Simulation summary

According to r²SCAN, an O atom (bonded to 2 Ga and 2 Zn; 3.15 Å from the defect) at an O vacancy (charge 0; the missing O was bonded to 2 Ga and 1 Zn; nearest metals Zn at 1.5 Å, Ga at 1.9 Å, Ga at 2.4 Å, Zn at 3.2 Å and Zn at 3.4 Å) in a-Ga-Zn-O (cation ratio Ga:Zn = 1:2) (remark: not checked against measurements; a learned potential made the glass; with the core hole its sign may differ) has an initial-state O 1s binding-energy shift (relative to its element's mean in the defect-free film) of -0.35 eV and an initial-state O 1s binding-energy shift (relative to the same atom without the defect) of -0.19 eV.
At the r²SCAN level, an O atom (bonded to 2 Ga and 2 Zn; 2.73 Å from the defect) at interstitial H (charge +1; as a hydroxyl; nearest metals Ga at 2.2 Å, Zn at 2.4 Å, Zn at 2.6 Å, Ga at 2.9 Å and In at 2.9 Å) in amorphous phase of In-Ga-Zn-O with 2:1:3 cation stoichiometry (remark: not checked against measurements; a learned potential made the glass; without the cell's charged background, about 0.2 eV higher per unit of positive charge; with the core hole its sign may differ) shows an initial-state O 1s binding-energy shift (relative to its element's mean in the defect-free film) of -0.53 eV and an initial-state O 1s binding-energy shift (relative to the same atom without the defect) of 0.00 eV.
According to r²SCAN, an O atom (bonded to 3 In and 1 Ga; 3.21 Å from the defect) at an O vacancy (charge +2; the missing O was bonded to 1 In and 2 Ga; nearest metals Ga at 1.8 Å, Ga at 2.3 Å, In at 2.5 Å, In at 3.1 Å and In at 3.4 Å) in a-In-Ga-O (cation ratio In:Ga = 1:1) (remark: not checked against measurements; a learned potential made the glass; without the cell's charged background, about 0.2 eV higher per unit of positive charge; with the core hole its sign may differ) has an initial-state O 1s binding-energy shift (relative to its element's mean in the defect-free film) of 0.05 eV and an initial-state O 1s binding-energy shift (relative to the same atom without the defect) of -0.70 eV.
At the r²SCAN level, an O atom (bonded to 2 In, 1 Ga and 1 Zn; 3.49 Å from the defect) at an O vacancy holding one H (charge +1; as H on metal; the missing O was bonded to 2 Ga and 1 Zn; nearest metals Ga at 1.7 Å, Ga at 1.7 Å, Zn at 2.6 Å, Ga at 3.5 Å and Zn at 3.5 Å) in amorphous phase of In-Ga-Zn-O with 2:3:1 cation stoichiometry (remark: not checked against measurements; a learned potential made the glass; includes a lasting rearrangement of the glass; without the cell's charged background, about 0.2 eV higher per unit of positive charge; with the core hole its sign may differ) shows an initial-state O 1s binding-energy shift (relative to its element's mean in the defect-free film) of -0.17 eV and an initial-state O 1s binding-energy shift (relative to the same atom without the defect) of 0.13 eV.
At the r²SCAN level, an O atom (bonded to 5 In; 2.58 Å from the defect) at an O vacancy holding two H (charge 0; as two H on metals; the missing O was bonded to 3 In; nearest metals In at 2.2 Å, In at 2.3 Å, In at 2.4 Å, In at 3.2 Å and In at 3.2 Å) in In2O3 (amorphous) (remark: not checked against measurements; a learned potential made the glass; with the core hole its sign may differ) shows an initial-state O 1s binding-energy shift (relative to its element's mean in the defect-free film) of 0.18 eV and an initial-state O 1s binding-energy shift (relative to the same atom without the defect) of 0.26 eV.
According to r²SCAN, an O atom (bonded to 1 In and 2 Ga; 2.60 Å from the defect) at an O vacancy holding one H (charge -1; as H on metal; the missing O was bonded to 1 In and 3 Ga; nearest metals Ga at 1.4 Å, Ga at 2.0 Å, Ga at 2.3 Å, In at 3.1 Å and Ga at 3.3 Å) in a-In-Ga-O (cation ratio In:Ga = 1:2) (remark: not checked against measurements; a learned potential made the glass; metals trap two of the electrons, and in HSE06 such forms are almost never as stable as charge +1; without the cell's charged background, about 0.2 eV higher per unit of positive charge; with the core hole its sign may differ) has an initial-state O 1s binding-energy shift (relative to its element's mean in the defect-free film) of -0.61 eV and an initial-state O 1s binding-energy shift (relative to the same atom without the defect) of -0.42 eV.
At the r²SCAN level, an O atom (bonded to 1 In and 2 Zn; 2.97 Å from the defect) at an O vacancy with one H 2.2 Å away (charge -1; as H on metal; the missing O was bonded to 2 Ga and 1 Zn; the metals nearest to the vacant site are Ga at 1.6 Å, Zn at 1.7 Å, Ga at 2.7 Å, Zn at 3.1 Å and Zn at 3.2 Å) in amorphous phase of In-Ga-Zn-O with 1:1:2 cation stoichiometry (remark: not checked against measurements; a learned potential made the glass; metals trap two of the electrons, and in HSE06 such forms are almost never as stable as charge +1; includes a lasting rearrangement of the glass; without the cell's charged background, about 0.2 eV higher per unit of positive charge; with the core hole its sign may differ) shows an initial-state O 1s binding-energy shift (relative to its element's mean in the defect-free film) of -0.61 eV and an initial-state O 1s binding-energy shift (relative to the same atom without the defect) of -0.12 eV.
According to r²SCAN, an O atom (bonded to 3 In; 3.32 Å from the defect) at an O vacancy (charge +2; the missing O was bonded to 2 In and 1 Ga; nearest metals Ga at 2.1 Å, In at 2.2 Å, In at 2.3 Å, In at 3.2 Å and Zn at 3.3 Å) in amorphous phase of In-Ga-Zn-O with 3:1:1 cation stoichiometry (remark: not checked against measurements; a learned potential made the glass; includes a lasting rearrangement of the glass; without the cell's charged background, about 0.2 eV higher per unit of positive charge; with the core hole its sign may differ) has an initial-state O 1s binding-energy shift (relative to its element's mean in the defect-free film) of 0.34 eV and an initial-state O 1s binding-energy shift (relative to the same atom without the defect) of 0.25 eV.